First-principles data

Formula & Symmetry & System & Functional & Remark & Result \\
\hline
TaNbFe$_{6}$ & P4/mmm & - & SevenNet-0 (machine-learned potential) & - & mixing enthalpy with respect to Pm$\bar{3}$m NbFe$_{3}$ and Pm$\bar{3}$m TaFe$_{3}$ -0.017 meV/atom \\
rock-salt ScS & Fm-3m & As substituting for Sc, 1 in 16 & r2SCAN+SOC & doubtful: it includes the strain energy of another functional's geometry & substitution energy 6.6 eV \\
Nb5Cr & Cmmm & neutral Cr-on-Nb antisite (site 3 of 3), 24-atom cell, Cr-rich & PET-OMat-S (machine-learned potential) & - & E$_{form}$ 0.5 eV \\
Sr$_{4}$PbSe$_{5}$ & I4/m & - & GW (G₀W₀@PBEsol) & - & theoretical bandgap 2.8 eV \\
Au$_{2}$Ag$_{2}$SnBi(100) & I4mm & film 6.2 angstroms in thickness & HSE06 & - & theoretical bandgap 0.0 eV \\
YRu$_{2}$Ga$_{2}$C & P4/mmm & Cu-on-Ru substitution, on 1 of 8 sublattice sites & PBEsol & - & average DOS within approximately ±0.4 eV of the Fermi level 0.464 states/eV per atom \\
YOCl (yttrium oxychloride) & R$\bar{3}$m & F-on-O substitution, on 1 of 8 sublattice sites & HSE06+D3 & - & lattice parameter along the a axis 3.806 Å; c-axis length 28.24 Å; mean dopant–neighbour distance over the 4 closest atoms 2.417 Å; ΔV$_{atom}$/V$_{atom}$ 1.111 % \\
Ag$_{2}$Zn$_{2}$InGaS$_{6}$ & P1 & - & HSEsol & doubtful: it includes the strain energy of another functional's geometry & mixing enthalpy with respect to Cm AgZnGaS$_{3}$ and Cm AgZnInS$_{3}$ 1.789 meV/atom \\